NbOI2 (C2), sheet, 3 layers
functional: optB86b-vdW
electron affinity χ: 4.5 eV

KH2N (P42/ncm), (100) surface, 7.4 Å film
functional: DFT-PBEsol
electron affinity χ: 1.3 eV

rutile GeO2(100) (P4_2/mnm, no. 136), 11.2 Å thin film
functional: PBEsol+D3(BJ)
electron affinity χ: 6.6 eV

Mo1 S5 Se1 W2 (Cm, no. 8), ultrathin sheet, 1 monolayer
functional: DFT (LDA)
remark: doubtful
electron affinity χ: 4.3 eV

3R-WS2 (R3m), sheet, 2 layers
functional: DFT-PBE
remark: doubtful
electron affinity χ: 3.7 eV

Al1 Ga1 N3 Sc1(010) (C2/c, no. 15), 4.6 Å thin film
functional: DFT-PBE
electron affinity χ: 3.2 eV

1T-HfS2, ultrathin sheet, 1 monolayer
functional: PBE+D3(BJ)
electron affinity χ: 5.1 eV

As1 Ga1 In1 P1(11-20) (R3m, no. 160), 8.3 Å thin film
functional: PBEsol+D3(BJ)
electron affinity χ: 3.8 eV